Calculated properties

Q: What does r²SCAN + a Boltzmann-Landauer line model give for a polycrystalline fluorite CoSi2 interconnect line with a 1 nm nonconducting liner (2:1 depth:width trench, 295 K, diffuse surface scattering, grain length = wire width) (remark: not checked against measurements; some of the line model's inputs missed their lab checks; the comparison may favor copper; the grain boundaries' resistance may not be converged; a grain boundary is taken without spin, though a magnetic state lies lower; the grain boundaries' resistance may depend on the cell)?
A: The resistance normalized to a Cu line with a 2 nm liner at 10 nm trench width is 2.80, the resistance normalized to a Cu line with a 2 nm liner at 20 nm trench width is 3.88 and the resistance normalized to a Cu line with a 2 nm liner at 50 nm trench width is 4.64.